Calculated properties

amorphous germanium-antimony-tellurium-selenium (7 at.% Ge, 18 at.% Sb, 25 at.% Te and 50 at.% Se) by r2SCAN+rVV10 (remark: a learned potential made the glass) → density 5.074 g/cm³, E-modulus 18.1 GPa, mean coordination number (MCN) 2.43, average bond length 2.603 Å, formation energy per atom -0.0873 eV atom⁻¹
amorphous Ge9Te82Se9 by r2SCAN+rVV10 (remark: a learned potential made the glass) → density 5.465 g/cm³, E-modulus 18.0 GPa, mean coordination number (MCN) 2.34, average bond length 2.736 Å, formation energy per atom 0.0769 eV atom⁻¹
amorphous B50Si50 oxynitride with 28% N by r2SCAN+rVV10 (remark: a learned potential made the glass) → density 2.200 g/cm³, E-modulus 70.3 GPa, average coordination number of the cations 3.46, average bond length 1.551 Å, formation energy per atom -2.17 eV atom⁻¹
amorphous Si$_{37.2}$Y$_{2.5}$Al$_{2.1}$O$_{12.2}$N$_{46}$ by r2SCAN+rVV10 (remark: a learned potential made the glass) → density 3.134 g/cm³, E-modulus 209 GPa, average coordination number of the cations 4.19, average bond length 1.796 Å, formation energy per atom -1.48 eV atom⁻¹
amorphous tin-germanium-antimony-tellurium (5 at.% Sn, 50 at.% Ge, 10 at.% Sb and 35 at.% Te) by r2SCAN+rVV10 (remark: a learned potential made the glass) → density 5.633 g/cm³, E-modulus 38.1 GPa, mean coordination number (MCN) 3.24, average bond length 2.670 Å, formation energy per atom 0.0731 eV atom⁻¹
amorphous zirconium-copper-aluminum-titanium (52 at.% Zr, 28 at.% Cu, 15 at.% Al and 5 at.% Ti) by r2SCAN meta-GGA (remark: a learned potential made the glass) → density 6.396 g/cm³, mean coordination number (MCN) 12.2, average bond length 2.967 Å, formation energy per atom -0.127 eV atom⁻¹
amorphous Si50Y38Al12 oxynitride with 15% N by r2SCAN+rVV10 (remark: a learned potential made the glass) → density 3.782 g/cm³, E-modulus 110 GPa, average coordination number of the cations 5.07, average bond length 2.007 Å, formation energy per atom -3.04 eV atom⁻¹
amorphous iron-cobalt-boron (72 at.% Fe, 14 at.% Co and 14 at.% B) by r2SCAN meta-GGA (remark: a learned potential made the glass) → density 7.584 g/cm³, mean coordination number (MCN) 12.3, average bond length 2.499 Å, formation energy per atom 0.0539 eV atom⁻¹
amorphous W-doped HfO$_{2}$ (17 cation % W) by r2SCAN+rVV10 (remark: a learned potential made the glass) → density 8.389 g/cm³, E-modulus 110 GPa, average coordination number of the cations 6.06, average bond length 2.059 Å, formation energy per atom -3.39 eV atom⁻¹
amorphous gallium-germanium-arsenic-sulfur (15 at.% Ga, 33 at.% Ge, 5 at.% As and 47 at.% S) by a learned potential → density 3.677 g/cm³, total atomic number density 41.59 atoms/nm³, average CN 3.125
amorphous Ti51Te49 oxide by r2SCAN+rVV10 (remark: a learned potential made the glass) → density 4.777 g/cm³, E-modulus 70.7 GPa, average coordination number of the cations 4.79, average bond length 1.941 Å, formation energy per atom -2.21 eV atom⁻¹
amorphous silicon-tellurium-selenium (6 at.% Si, 22 at.% Te and 72 at.% Se) by r2SCAN+rVV10 (remark: a learned potential made the glass) → density 4.487 g/cm³, E-modulus 14.9 GPa, mean coordination number (MCN) 2.17, average bond length 2.449 Å, formation energy per atom 0.0112 eV atom⁻¹
amorphous Si-B-P-O (cation ratio Si:B:P = 60:25:15) by r2SCAN+rVV10 (remark: a learned potential made the glass) → density 2.222 g/cm³, E-modulus 49.9 GPa, average coordination number of the cations 3.76, average bond length 1.558 Å, formation energy per atom -2.74 eV atom⁻¹
amorphous germanium-silicon-tellurium-sulfur (9 at.% Ge, 12 at.% Si, 41 at.% Te and 38 at.% S) by r2SCAN+rVV10 (remark: a learned potential made the glass) → density 3.911 g/cm³, E-modulus 16.2 GPa, mean coordination number (MCN) 2.49, average bond length 2.407 Å, formation energy per atom -0.236 eV atom⁻¹
amorphous zirconium-aluminum-boron (50 at.% Zr, 19 at.% Al and 31 at.% B) by r2SCAN meta-GGA (remark: a learned potential made the glass) → density 5.440 g/cm³, mean coordination number (MCN) 11.2, average bond length 2.827 Å, formation energy per atom -0.353 eV atom⁻¹
amorphous Si-K-B-O (cation ratio Si:K:B = 50:30:20) by r2SCAN+rVV10 (remark: a learned potential made the glass) → density 2.132 g/cm³, average bond length 2.115 Å, formation energy per atom -2.73 eV atom⁻¹
amorphous As30Sb8Te42Se20 by r2SCAN+rVV10 (remark: a learned potential made the glass) → density 5.245 g/cm³, E-modulus 18.7 GPa, mean coordination number (MCN) 2.46, average bond length 2.637 Å, formation energy per atom 0.0422 eV atom⁻¹
amorphous Al38Hf38Ta24 oxide by r2SCAN+rVV10 (remark: a learned potential made the glass) → density 7.325 g/cm³, E-modulus 143 GPa, average coordination number of the cations 5.68, average bond length 1.992 Å, formation energy per atom -3.36 eV atom⁻¹
amorphous Co50Fe36B7Zr7 by r2SCAN meta-GGA (remark: a learned potential made the glass) → density 8.016 g/cm³, mean coordination number (MCN) 12.4, average bond length 2.553 Å, formation energy per atom 0.0159 eV atom⁻¹
amorphous Si-B-Ge-O (cation ratio Si:B:Ge = 64:20:16) by r2SCAN+rVV10 (remark: a learned potential made the glass) → density 2.383 g/cm³, E-modulus 52.7 GPa, average coordination number of the cations 3.80, average bond length 1.601 Å, formation energy per atom -2.67 eV atom⁻¹
amorphous gallium-germanium-antimony-sulfur (6 at.% Ga, 32 at.% Ge, 31 at.% Sb and 31 at.% S) by r2SCAN+rVV10 (remark: a learned potential made the glass) → density 4.782 g/cm³, E-modulus 41.4 GPa, mean coordination number (MCN) 3.20, average bond length 2.540 Å, formation energy per atom -0.104 eV atom⁻¹
amorphous La-Nb-Zr-O (cation ratio La:Nb:Zr = 42:32:26) by r2SCAN+rVV10 (remark: a learned potential made the glass) → density 5.518 g/cm³, E-modulus 86.4 GPa, average coordination number of the cations 6.47, average bond length 2.262 Å, formation energy per atom -3.47 eV atom⁻¹
amorphous La-Ti-O (cation ratio La:Ti = 75:25) by r2SCAN+rVV10 (remark: a learned potential made the glass) → density 5.828 g/cm³, E-modulus 87.9 GPa, average coordination number of the cations 6.54, average bond length 2.377 Å, formation energy per atom -3.65 eV atom⁻¹
amorphous Ti-Si-Ta-O (cation ratio Ti:Si:Ta = 62:24:14) by r2SCAN+rVV10 (remark: a learned potential made the glass) → density 4.085 g/cm³, E-modulus 107 GPa, average coordination number of the cations 5.09, average bond length 1.868 Å, formation energy per atom -3.14 eV atom⁻¹
amorphous Si50K28Na22 oxide by r2SCAN+rVV10 (remark: a learned potential made the glass) → density 2.368 g/cm³, E-modulus 38.4 GPa, average coordination number of the cations 4.86, average bond length 2.237 Å, formation energy per atom -2.70 eV atom⁻¹
amorphous Si57Y30Al13 oxynitride with 55% N by r2SCAN+rVV10 (remark: a learned potential made the glass) → density 3.740 g/cm³, E-modulus 150 GPa, average coordination number of the cations 4.74, average bond length 1.996 Å, formation energy per atom -2.20 eV atom⁻¹
amorphous IGZO (Zn:In:Ga = 46:32:22) by r2SCAN+rVV10 (remark: a learned potential made the glass) → density 5.963 g/cm³, E-modulus 101 GPa, average coordination number of the cations 4.70, average bond length 2.033 Å, formation energy per atom -1.73 eV atom⁻¹
amorphous Si-K-Na-O (cation ratio Si:K:Na = 52:30:18) by r2SCAN+rVV10 (remark: a learned potential made the glass) → density 2.347 g/cm³, E-modulus 39.1 GPa, average coordination number of the cations 4.91, average bond length 2.243 Å, formation energy per atom -2.71 eV atom⁻¹
amorphous La-Ti-O (cation ratio La:Ti = 63:37) by r2SCAN+rVV10 (remark: a learned potential made the glass) → density 5.533 g/cm³, E-modulus 87.0 GPa, average coordination number of the cations 6.36, average bond length 2.317 Å, formation energy per atom -3.63 eV atom⁻¹
amorphous Si-La-Ti-Zr-O (cation ratio Si:La:Ti:Zr = 59:21:15:5) by r2SCAN+rVV10 (remark: a learned potential made the glass) → density 3.709 g/cm³, E-modulus 72.4 GPa, average coordination number of the cations 4.96, average bond length 1.974 Å, formation energy per atom -3.22 eV atom⁻¹
amorphous B-Na-Si-Zn-O (cation ratio B:Na:Si:Zn = 58:18:18:6) by r2SCAN+rVV10 (remark: a learned potential made the glass) → density 2.337 g/cm³, average coordination number of the cations 3.83, average bond length 1.759 Å, formation energy per atom -2.54 eV atom⁻¹
amorphous gallium-germanium-arsenic-sulfur (11 at.% Ga, 18 at.% Ge, 27 at.% As and 44 at.% S) by a learned potential → density 3.627 g/cm³, total atomic number density 39.65 atoms/nm³, average CN 2.909